Simulation summary

compound, space group, case, functional, remark, result
Zr3Al, Pm-3m, interstitial Zr, r2SCAN, not checked against measurements; its lowest form is Zr on Al's site plus Al interstitial, effective formation energy at 300 °C and exact stoichiometry 4.23 eV; E_bind (energy cost of separating the pair) for Zr on Al's site and Al interstitial 0.48 eV
Si(ads) on the Fe2P-type Pd2Si(0001) surface (Pd/Si termination), -, "non-reconstructed surface, lowest-γ termination", RPBE, "not checked against measurements; the crystal distorts easily, so it may depend on the cell", "effective formation energy, measured from the perfectly stoichiometric bulk crystal at 300 °C 0.63 eV"
Re2Al, I4/mmm, Re vacancy (VRe), r2SCAN, this method missed its lab check on diffusion in compounds, effective formation energy at 300 °C and exact stoichiometry 2.65 eV
Al5W, P6_322, W vacancy (VW), RPBE, the same calculation in r2SCAN missed its lab check on diffusion in compounds, effective formation energy at 300 °C and exact stoichiometry 1.82 eV
RhSi, P2_13, Si self-interstitial (Si_i), RPBE, not checked against measurements; its lowest form is Si on Rh's site plus Rh interstitial, effective formation energy at 300 °C and exact stoichiometry 4.51 eV; E_bind (energy cost of separating the pair) for Si on Rh's site and Rh interstitial 2.58 eV
Al vacancy on Al/Y-terminated C15 Al2Y(111), -, "non-reconstructed surface, lowest-γ termination", RPBE, not checked against measurements; a lower form of the defect may exist; uses lower magnetic states in which it wasn't relaxed; this ideal face wouldn't be stable in equilibrium, "effective formation energy, measured from the perfectly stoichiometric bulk crystal at 300 °C 1.25 eV"
Ta2Si, I4/mcm, V_Ta–V_Si complex, PBEsol, the same calculation in r2SCAN missed its lab check on diffusion in compounds, effective formation energy at 300 °C and exact stoichiometry 5.21 eV
NiAl, Pm-3m, V_Ni–V_Al complex, PBEsol, the same calculation in r2SCAN missed its lab check on diffusion in compounds; its lowest form is 2 × Ni vacancy plus Ni on Al's site, effective formation energy at 300 °C and exact stoichiometry 1.81 eV
the Al adatom on Lu-terminated C15 Al2Lu(100), -, "ideal cut, lowest-energy termination", RPBE, not checked against measurements; this ideal face wouldn't be stable in equilibrium, "effective formation energy, measured from the perfectly stoichiometric bulk crystal at 300 °C 0.14 eV"
Rh(ads) on the CsCl-type RhAl(110) surface (Al/Rh termination), -, ideal bulk-truncated surface, PBEsol, not checked against measurements; uses lower magnetic states in which it wasn't relaxed, "effective formation energy, measured from the perfectly stoichiometric bulk crystal at 300 °C 2.19 eV"
TiSi2, Cmcm, V_Ti–V_Si complex, r2SCAN, this method missed its lab check on diffusion in compounds, effective formation energy at 300 °C and exact stoichiometry 1.99 eV
Al3Zr, I4/mmm, "Al vacancy (VAl), Al3Zr-type structure", PBEsol, the same calculation in r2SCAN missed its lab check on diffusion in compounds, effective formation energy at 300 °C and exact stoichiometry 1.62 eV
the Nb vacancy on Si-terminated C40 NbSi2(10-11), -, ideal cut, PBEsol, "not checked against measurements; its lowest form is Si vacancy plus Nb vacancy plus Si adatom; may depend on the cell's size; may not be converged with the cell's size; uses lower magnetic states in which it wasn't relaxed; another, rearranged cut of this plane is lower; this ideal face wouldn't be stable in equilibrium", "effective formation energy, measured from the perfectly stoichiometric bulk crystal at 300 °C 0.21 eV"
Pd2Al3, P-3m1, complex of one Pd atom on an Al site and one Al vacancy, r2SCAN, this method missed its lab check on diffusion in compounds; its lowest form is 2 × Al vacancy plus Pd interstitial, effective formation energy at 300 °C and exact stoichiometry 4.08 eV
PdSi, Pnma, Si vacancy, RPBE, the same calculation in r2SCAN missed its lab check on diffusion in compounds, effective formation energy at 300 °C and exact stoichiometry 0.74 eV
adsorbed tantalum atom on the Al-terminated (001) facet of Al3Ta in the D0_22 phase, -, "non-reconstructed surface, lowest-γ termination", RPBE, not checked against measurements; its lowest form is Ta on Al's site plus Al adatom; uses lower magnetic states in which it wasn't relaxed; this ideal face wouldn't be stable in equilibrium, "effective formation energy, measured from the perfectly stoichiometric bulk crystal at 300 °C 0.88 eV"
the Sc vacancy on Sc-terminated CsCl-type ScAl(111), -, "ideal cut, lowest-energy termination", PBEsol, not checked against measurements; this ideal face wouldn't be stable in equilibrium, "effective formation energy, measured from the perfectly stoichiometric bulk crystal at 300 °C 0.31 eV"
Si(ads) on the MnP-type IrSi(010) surface (Ir/Si termination), -, ideal bulk-truncated surface, r2SCAN, "not checked against measurements; the perfect crystal would probably distort at 0 K; this ideal face wouldn't be stable in equilibrium; the crystal distorts easily, so it may depend on the cell; may not be converged with the cell's size", "effective formation energy, measured from the perfectly stoichiometric bulk crystal at 300 °C 0.86 eV"
Cu adatom on Al-terminated θ-CuAl2(110), -, "surface reconstructed within the as-cleaved cell, lowest-energy structure found", PBEsol, not checked against measurements, "effective formation energy, measured from the perfectly stoichiometric bulk crystal at 300 °C 0.53 eV"
Al3Ni, Pnma, Al self-interstitial (Al_i), r2SCAN, not checked against measurements; its lowest form is Al on Ni's site plus Ni interstitial, effective formation energy at 300 °C and exact stoichiometry 2.02 eV; E_bind (energy cost of separating the pair) for Al on Ni's site and Ni interstitial 0.81 eV
Hf vacancy on the Hf/Si-terminated (101) surface of CuAl2-type Hf2Si, -, "non-reconstructed surface, lowest-γ termination", r2SCAN, not checked against measurements; may include the magnetism of the slab's underside; uses lower magnetic states in which it wasn't relaxed; this ideal face wouldn't be stable in equilibrium, "effective formation energy, measured from the perfectly stoichiometric bulk crystal at 300 °C 0.53 eV"
"single Sc vacancy on Al3Sc(111) (L12 structure, Al/Sc termination)", -, ideal bulk-truncated surface, RPBE, not checked against measurements, "effective formation energy, measured from the perfectly stoichiometric bulk crystal at 300 °C 1.35 eV"
Al3V, I4/mmm, "complex of one V atom on an Al site and one Al vacancy, D0_22 structure", RPBE, the same calculation in r2SCAN missed its lab check on diffusion in compounds; uses lower magnetic states in which it wasn't relaxed, effective formation energy at 300 °C and exact stoichiometry 2.54 eV
zirconium vacancy on the Si/Zr-terminated (001) face of ZrSi in the CrB structure, -, ideal bulk-truncated surface, r2SCAN, not checked against measurements; uses lower magnetic states in which it wasn't relaxed; this ideal face wouldn't be stable in equilibrium, "effective formation energy, measured from the perfectly stoichiometric bulk crystal at 300 °C 0.64 eV"